DFT results

Compound  Symmetry  Case  Theory  Remark  Result  measured
(110)-oriented AlCsTe2 surface  I4/mcm  -  r2SCAN+rVV10  -  surface energy 0.24 J/m²  -
Fe8(AsO4)(PO4)7  P1  -  r2SCAN+U  -  bulk modulus K 7 GPa  -
(11-20)-oriented Pd6La2P3 surface  P-62m  -  GGA-PBEsol  -  surface energy 1.29 J/m²  -
Bi2Si2O7  C2/m  -  r2SCANh  -  ΔEf -2.24 eV/atom  -
A-site-ordered perovskite Mn4Cu3YO12  Im-3  -  r²SCAN  -  largest local moment 2.71 μB; volume magnetization μ0M 0.62 T; abs(P(EF)) 100 %; energy of the lowest non-ferromagnetic order relative to the ferromagnetic state -85 meV per magnetic atom  saturation moment per atom 0.47 μB (distorted perovskite, NaMn7O12 type, 4.2 K, magnetisation isotherms)
Au5CuSi  P4/mmm  -  r²SCAN  -  average energy of a set of vacancies 0.43 eV  -
GaLi4Ge  P6/mmm  -  r²SCAN  -  magnetization M 0.00 μB/atom  -
magnesium indium telluride (MgIn2Te4)  I-4  -  G0W0 with spin-orbit coupling  -  calculated energy band gap 2.10 eV  -
Os3Ge7  Im-3m  -  r²SCAN  -  mass per unit volume 10.78 g/cc; E_hull (compound itself excluded from the hull) 57 meV/atom; atomisation energy per atom 5.15 eV/atom; electronic DOS g(EF) 0.45 per eV per atom  -
Hf5Te4  I4/m  (110) surface  the study of adsorption in HSE06+D4 (starting from r2SCAN's structures)  -  ΔE_ads of H (HSE06-D4) -0.48 eV  -
Ga5Pd13  C2/m  -  r²SCAN  -  magnetization M 0.00 μB/atom  -
In2GeSe4  C2/m  Al on Ge's site  a hydrogen-like model (on r2SCAN+rVV10's band mass)  a hydrogen-like estimate  depth of the defect donor level from the conduction band edge (HSE06 hybrid functional) 0.00 eV; deepest defect level from the nearest band edge (HSE06) 0.00 eV  -
W2NCl9  P2_1/c  Se interstitial defect (Se_i)  r2SCAN+rVV10, against HSE06's band edges  -  depth of the defect's deepest level from the nearer band edge 1.00 eV  -
AuSb  P6_3/mmc  -  r2SCAN+rVV10  -  bulk modulus K 101 GPa  -
Mo3Nb8RuO32  P1  -  r²SCAN  -  bulk modulus K 138 GPa  -
Ba3MgO  Pm-3m  -  r²SCAN  -  degree of elongation of the equilibrium particle shape 1; flatness of the Wulff construction 1; percentage area of the main crystallographic form in the equilibrium habit 55 %; average surface energy γ_avg of the Wulff particle 0.396 J/m²; formation energy E_f of 5 nm NPs -1.017 eV/atom; sphericity Ψ of the equilibrium particle shape 0.98  -
LiNbO3-type ZnSnO3  R3c  -  r2SCAN for the defects, against the other code's G0W0 band edges  -  p-type pinning level above the G0W0 valence band edge 2.23 eV; n-type pinning energy below the G0W0 conduction band minimum -0.80 eV  -
BiMoO4  P-1  -  HSE  -  calculated smallest direct gap 1.94 eV  -
SnGaCdSb3  Imm2  -  r2SCAN+rVV10  -  V/N 32.5 Å^3/atom  -
Cd2TeSe  I-42d  -  r2SCAN+rVV10  -  ΔEf -0.62 eV/atom  -
β-cadmium diphosphide  P4_32_12  -  r²SCAN  -  mass per unit volume 4.14 g/cc; E_hull (compound itself excluded from the hull) -46 meV/atom; atomisation energy per atom 2.83 eV/atom  CdP2 (α, Pna21): density 4.19 g/cm³ (single crystal, directly measured density)
potassium trivanadate (KV3O8)  P2_1/m  -  derived from HSE06, and from the study of self-trapping (r2SCAN+rVV10, with the carrier's self-interaction removed), with any spin-orbit correction  -  calculated band gap (including any spin-orbit correction) minus the self-trapped hole level depth 2.13 eV  -
AlCoFe6  P4/mmm  -  r²SCAN  -  degree of elongation of the equilibrium particle shape 1; flatness of the Wulff construction 1.06; average surface energy γ_avg of the Wulff particle 2.47 J/m²; formation energy E_f of 5 nm NPs 0.088 eV/atom; sphericity Ψ of the equilibrium particle shape 0.97  -
TiMnLa2O6  P2_1/c  -  HSE  -  calculated smallest direct gap 3.09 eV; calculated energy gap including spin-orbit interaction 3.08 eV  -